Simulation summary

Compound; Symmetry; System; Method; Minimum Ar–S interatomic distance in charge state +2 [Å]; Minimum Ar–S interatomic distance in charge state 0 [Å]
1T-HfS2; P-3m1; Ar_{i} center; r2SCAN+rVV10; 2.68; 2.81